compound & system & functional & remark & core-level N 1s binding-energy shift (relative to N bonded to 2 H and C in gaseous BuNH2, after adding the adsorbate-free surface's work function) [eV] \\
\hline
O-terminated TiN(111) (1 ML of O on the sites of the next N layer, with H on one third of the O atoms) & N atom (in C4H12N, which has no bond to the surface; bonded to 3 H and C; donating 2 H bonds to O) of reacted BuNH2 (turned into C4H12N (with H from the slab, with no bond to the surface)), coverage 1.08 per nm² & PBEsol ΔSCF on r²SCAN+rVV10 geometries & not checked against measurements; an idealized termination; other products may be lower; the hole is probably overscreened in this small cell; a charge-transfer final state, so the main line may lie higher & 0.93 \\